Task: estimate the GW (G0W0 from r2SCAN) result for CaV2O6 (calcium metavanadate) (I4/mmm).
Answer: calculated bandgap 2.24 eV

Q: What does r2SCAN meta-GGA give for Li4Zn3Al (P-4m2)?
A: The calculated bandgap is 0.00 eV.